Task: estimate the optB86b-vdW on r²SCAN geometries result for vacancy-mediated Na diffusion in Ni₂Si [No. 62] (substitutional on the Ni site, paired with a Ni vacancy, b < a < c setting) (remark: not checked against measurements).
Answer: Eb(solute–vacancy), with Eb > 0 for attraction 0.29 eV

Q: What does optB86b-vdW on r²SCAN geometries give for vacancy-mediated Rh diffusion in AlTi₂C [No. 194] (substitutional on the Al site, paired with V_Al) (remark: not checked against measurements)?
A: The Eb(solute–vacancy), with Eb > 0 for attraction is 0.23 eV.

Task: estimate the r2SCAN result for vacancy-mediated Co diffusion in AlOs [No. 221] (substitutional on the Al site, paired with V_Al) (remark: not checked against measurements; in the lowest pair an atom of Os has filled the Al vacancy and left its own site empty).
Answer: Eb(solute–vacancy), with Eb > 0 for attraction 0.13 eV

Task: estimate the RPBE on r²SCAN geometries result for vacancy-mediated Bi diffusion in AlMo₃ [No. 223] (substitutional on the Mo site, paired with V_Mo) (remark: not checked against measurements).
Answer: Eb(solute–vacancy), with Eb > 0 for attraction 2.22 eV

Q: What does RPBE on r²SCAN geometries give for Ir migration by the vacancy mechanism in V2N [P-31m] (on V's site, paired with a vacancy of V) (remark: not checked against measurements)?
A: The Eb(solute–vacancy), with Eb > 0 for attraction is 0.48 eV.

Q: What does r2SCAN give for Hf migration by the vacancy mechanism in MoP [P-6m2] (on Mo's site, paired with a vacancy of Mo) (remark: not checked against measurements; a structure wasn't relaxed in its final electronic state)?
A: The Eb(solute–vacancy), with Eb > 0 for attraction is 0.05 eV.

Task: estimate the optB86b-vdW on r²SCAN geometries result for vacancy-mediated Mg diffusion in RhSi [No. 62] (substitutional on the Si site, paired with a Si vacancy, b < a < c setting) (remark: not checked against measurements).
Answer: Eb(solute–vacancy), with Eb > 0 for attraction 0.23 eV

Q: What does r2SCAN give for Zn migration by the vacancy mechanism in Ru2Al3 [I4/mmm] (on Al's site, paired with a vacancy of Al) (remark: not checked against measurements)?
A: The Eb(solute–vacancy), with Eb > 0 for attraction is 0.01 eV.